| Crystal | Symmetry | Functional | Computed band gap [eV] |
|---|---|---|---|
| ordered BeGe$_{0.5}$Si$_{0.5}$N$_{2}$ | Pc, No. 7 | HSE06 | 6.07 |
| BaCeN2 | P63/mmc | HSE06 | 1.37 |
| Cu$_{3}$HgZn$_{2}$GaSiTe$_{8}$ | P222, No. 16 | HSE06 | 0.95 |
| AlTiN$_{2}$ | P4/mmm, No. 123 | r2SCAN+rVV10 | 0.00 |